Calculated properties

With transition-state theory on optB88-vdW//r2SCAN+rVV10 (no better than guessing on published processes), we obtain for the initial uptake of tricarbonyl(trimethylenemethane)ruthenium after the inhibitor 3-hexyne (100 Pa; a full layer wherever it stays) on bare TiN(100) compared with a-Si3N4 terminated by 4.3 NH2 and 4.3 NH groups per nm² (partial pressure of the precursor: 10 Pa) (remark: r2SCAN+rVV10 missed its lab check on sticking probabilities; first steps on ideal surfaces, not a film's selectivity; one patch of a glass that a learned potential made; the limits are for a further step that takes 1 s or no time; the slab has a lower form; this approach missed its lab check on selectivity; uptake on TiN(100) is rough) a lower limit of log10 of the uptake rate on TiN(100) over that on Si3N4 (150 °C) of -15.3, a lower limit of log10 of the uptake rate on TiN(100) over that on Si3N4 (250 °C) of -14.9, a lower limit of log10 of the uptake rate on TiN(100) over that on Si3N4 (350 °C) of -14.6, a upper limit of log10 of the uptake rate on TiN(100) over that on Si3N4 (150 °C) of -7.8, a upper limit of log10 of the uptake rate on TiN(100) over that on Si3N4 (250 °C) of -5.3 and a upper limit of log10 of the uptake rate on TiN(100) over that on Si3N4 (350 °C) of -4.8.